First-principles data

amorphous In-Ga mixed oxide with a molar In-to-Ga ratio of 1:2, O atom (bonded to 1 In and 2 Ga; 2.91 Å from the defect) at interstitial H (charge +1; as a hydroxyl; nearest metals Ga at 2.3 Å, Ga at 2.5 Å, Ga at 2.6 Å, In at 2.8 Å and In at 2.9 Å) by DFT (r2SCAN) (remark: such values missed their lab check; a learned potential made the glass) → oxygen-17 quadrupolar coupling C_Q 5.97 MHz, η (EFG) 0.27